DFT results

chalcopyrite CuGaSe2 in I-42d, (110) surface, 4.0 Å film by GGA-PBEsol => surface energy 0.37 J/m²
Sc5IrNi4 in P4/mmm, (101) surface, 9.2 Å film by r2SCAN+rVV10 => surface energy 2.28 J/m²
tetragonal SrCuPtGe2 in #119, (100)-oriented surface, 12.9 Å film by r2SCAN+SOC => surface energy 0.94 J/m²
trigonal V2W in #164, (10-10)-oriented surface, 14.7 Å film by GGA-PBEsol => surface energy 3.21 J/m²
orthorhombic CaPtAl in #57, (010)-oriented surface, 11.3 Å film by GGA-PBEsol => surface energy 1.46 J/m²
trigonal ZrNiAuAl in #164, (10-10)-oriented surface, 11.0 Å film by GGA-PBEsol => surface energy 2.24 J/m²
rhombohedral SrSnS3 in #148, (11-20)-oriented surface, 10.2 Å film by r2SCAN+rVV10 => surface energy 0.50 J/m²
orthorhombic Y2Al in #62, (001)-oriented surface, 9.4 Å film by GGA-PBEsol => surface energy 1.36 J/m²
monoclinic AlBiS2 in #13, (001)-oriented surface, 11.8 Å film by rev-vdW-DF2 (remark: doubtful: it includes the strain energy of another functional's geometry) => surface energy 0.50 J/m²
Ta6NbCo6 in R-3m, (10-11) surface, 8.4 Å film by HSEsol (remark: doubtful: it includes the strain energy of another functional's geometry) => surface energy 3.48 J/m²
orthorhombic Nb2WTiO8 in #65, (100)-oriented surface, 10.2 Å film by HSEsol (remark: doubtful: it includes the strain energy of another functional's geometry) => surface energy 1.08 J/m²
Hf3O in P6322, (11-20) surface, 13.8 Å film by HISS (remark: doubtful: it includes the strain energy of another functional's geometry) => surface energy 2.80 J/m²
orthorhombic Cu2GeTe3 in #44, (010)-oriented surface, 6.3 Å film by HSE12s (remark: doubtful: it includes the strain energy of another functional's geometry) => surface energy 0.26 J/m²
tetragonal FePt4Pd4 in #139, (100)-oriented surface, 8.2 Å film by MS1 (remark: doubtful: it includes the strain energy of another functional's geometry) => surface energy 2.21 J/m²
orthorhombic Pt3Sb2 in #72, (110)-oriented surface, 22.3 Å film by HSE06 (remark: doubtful: it includes the strain energy of another functional's geometry) => surface energy 1.43 J/m²
tetragonal Ti3MoGa2 in #123, (110)-oriented surface, 6.8 Å film by HSE06 (remark: doubtful: it includes the strain energy of another functional's geometry) => surface energy 2.09 J/m²